Calculated properties

LaPbO2Cl (Cmcm)
functional: r2SCAN+rVV10
enthalpy of formation: -2.62 eV atom⁻¹

WSr3O6 (Fm-3m)
functional: hybrid DFT (HSE06)
computed Eg: 4.24 eV

Rh2EuSi2 (I4/mmm)
functional: DFT (r2SCAN)
atomic volume: 17.1 Å³ per atom

AuCuK2Cl6 (P21)
functional: hybrid DFT (HSE06)
computed smallest valence-to-conduction band separation at the same k-point: 1.51 eV

BaAg2ZrSe4 (I222)
functional: hybrid DFT (HSE06)
computed smallest valence-to-conduction band separation at the same k-point: 1.62 eV

SmNaO2 (C2/c)
functional: hybrid DFT (HSE06)
crystal density: 5.79 g/cm³
energy above the convex hull of competing phases: 12 meV/atom

Ba3SbBO3 (P63/mmc)
functional: DFT (PBE)
crystal density: 4.90 g/cm³
energy above the convex hull of competing phases: -40 meV/atom
crystal binding energy relative to isolated atoms: 5.29 eV atom⁻¹

AgCsCl2 (I4/mcm)
functional: hybrid DFT (HSE06)
computed smallest valence-to-conduction band separation at the same k-point: 3.84 eV

BeGeP2 (I-42d)
functional: DFT (r2SCAN)
electronic part of the relative permittivity at the r²SCAN level: 9.57

V4LiO4F (P21/m)
functional: r2SCAN+rVV10
magnetization M: 0.00 Bohr magnetons per atom

Ti2FeNi (Fm-3m)
functional: DFT (r2SCAN)
largest local moment: 1.59 Bohr magnetons
net magnetization: 0.23 T
magnitude of the spin polarisation of the Fermi-level density of states: 22 %
energy of the lowest non-ferromagnetic order relative to the ferromagnetic state: 15 meV per magnetic atom

2H-CuYO2
functional: DFT (PBE)
enthalpy of formation: -2.38 eV atom⁻¹